rev-vdW-DF2 gives P at a subsurface interstitial site of the Si/Ti-terminated Ti5Si3(0001) surface (most stable subsurface site at depths of 2.15 to 4.3 Å, 2.1 P per nm²) a height h of P above the top atoms of the bare surface of -3.81 Å, a nearest-neighbor P–Ti distance of 2.36 Å and an atoms-in-molecules (AIM) charge of phosphorus of -1.48 e.
rev-vdW-DF2 predicts that the transition state of phosphorus in-diffusion at the Al–Sc-terminated Al3Sc(111) surface (1.1 P/nm², most stable surface site ↔ most stable subsurface site within the top 2.15 Å) (remark: the saddle leads to a state with a displaced host atom) has a height h of P above the top atoms of the bare surface of -1.43 Å, a nearest-neighbor P–Al distance of 2.32 Å, a nearest-neighbor P–Sc distance of 2.66 Å and an atoms-in-molecules (AIM) charge of phosphorus of -2.36 e.